Computed values

| Formula | Space group | Case | Functional | Ionization potential (IP) [eV] |
|---|---|---|---|---|
| iron(II) tetrafluoroborate(100) surface | C2/m | top layer a half-occupied layer of F, then B, a half-occupied layer of F and 2 F, from the bulk band edges | hybrid DFT (HSE06) | 8.92 |
| IO2F | P212121 | (100) surface, ending in F over I and O, from the bulk band edges | hybrid DFT (HSE06) | 7.81 |
| Li₃Ba₂NbN₄(10-1) surface | C2/c | top layer Ba, then N, from the bulk band edges | hybrid DFT (HSE06) | 2.32 |
| CrThS₃(100) surface | Pnma | top layer 2 S, then Th and S, from the bulk band edges | hybrid DFT (HSE06) | 5.73 |
| YWO₄(010) surface | Cmmm | top layer O, then YWO₂, from the bulk band edges | hybrid DFT (HSE06) | 5.89 |
| cobalt(II) bromide(0001) surface | P-3m1 | top layer Br, then Co, from the bulk band edges | r2SCAN+U+rVV10 | 7.06 |
| Ba4ZrO6 | R-3c | (01-12) surface, ending in O over 2 Ba, from the bulk band edges | hybrid DFT (HSE06) | 3.48 |
| zinc metasilicate ilmenite(0001) surface | - | top layer Zn, then 3 O, from the bulk band edges | DFT (r2SCAN) | 6.16 |